Simulation summary

At the GGA-PBEsol level, a lone Mg adatom at a step of Ir(100) whose edge runs along a close-packed row shows an energy change on moving from the terrace to the foot of the step of -0.327 eV.